Computed values

rev-vdW-DF2//r²SCAN+rVV10 gives the etch step F2(g) → F (on a further Si and a further Si) + F (on a further Si), with the surface's Si-Si parted (the first reaction of F2 near the Ge-Si back bond of (*Si)GeF3; once the site has reacted with 2 F2; Ge in place of the reacting Si atom) on F-terminated Si(100)-(2×1), one F per dimer atom (1.18 nm² cell) (remark: not checked against measurements) a reactant adsorption energy before reaction (negative means binding) of -0.10 eV and a reaction energy from the separated reactants to the product of -5.42 eV. rev-vdW-DF2//r²SCAN+rVV10 predicts that the etch step (*O)3Si(OH) + HCl(g) → (*O)3SiCl + H2O(g) (HCl replacing OH) on α-quartz SiO2(10-10) with 7.6 vicinal silanols per nm² (1.31 nm² cell) (remark: not checked against measurements) has an E_ads of the reactant (negative if bound) of -0.38 eV, an energy of reaction for infinitely separated reactants and products of 0.60 eV, a ΔE_rxn from isolated reactants to adsorbed products (before desorption) of -0.01 eV and a desorption energy of the gas-phase product of 0.61 eV. HSE06-D3(BJ)//r²SCAN+rVV10 gives the reaction Si2H6(g) → Si2H5* + H* (dissociative adsorption) at the two atoms of one dimer (bare Ge and bare Ge) on clean Si0.5Ge0.5(001)-(2×1) surface of a layer commensurate with the silicon lattice (−2.0% in-plane strain) (2.36 nm² cell) (remark: not checked against measurements; one random arrangement of the alloy) a reactant adsorption energy (negative if bound) of -0.83 eV and a reaction energy relative to the separated reactants of -2.06 eV. RPBE//r²SCAN+rVV10 gives the etch step (*N)2(*NH)SiF + HCl(g) → (*N)(*NH)SiClF + *NH (HCl breaking the Si-N back bond (to *N)) on β-Si3N4(0001) with OH and NH coverages of 6.0 and 6.0 nm⁻² (1.50 nm² cell) (remark: not checked against measurements; the surface is metastable, as it has a lower form) an E_ads of the reactant (negative if bound) of 0.03 eV, a reaction energy from separated reactants to product of 1.71 eV and a reaction energy from separated reactants to product at the most favorable site found of 0.97 eV. rev-vdW-DF2//r²SCAN+rVV10 gives the reaction SiH3CH3(g) → SiH2CH3* + H* (dissociative adsorption; SiH2CH3 goes to the Si atom and H to the Ga atom) at the two atoms of one dimer (bare Si and bare Ga) on clean Si(001)-(2×1) (2.36 nm² cell) (remark: not checked against measurements) a reactant adsorption energy (negative if bound) of -0.48 eV and a reaction energy relative to the separated reactants of -1.23 eV. r²SCAN+rVV10 gives the reaction Si-H* + MoO2Cl2 → Si-MoO2Cl* + HCl (ligand exchange on a hydrogen-ended surface) on 4H-SiC(0001), with one H on each top Si atom (0.98 nm² cell) (remark: not checked against measurements; on the hexagonally stacked one of this polytype's two terraces) a reactant adsorption energy (negative if bound) of -0.26 eV and an energy change from the separated reactants to the separated products, at the energetically preferred site found of 1.30 eV. r²SCAN+rVV10 gives the reaction O-H* + Hf(NEtMe)4 → O-Hf(NEtMe)3* + HNEtMe (first ligand exchange) on Ge(100)-(2×1) with OH-Ge-Ge-H dimers, all oriented the same way along the row (1.28 nm² cell) (remark: not checked against measurements; crowded by its periodic images) a reactant adsorption energy (negative if bound) of -1.38 eV.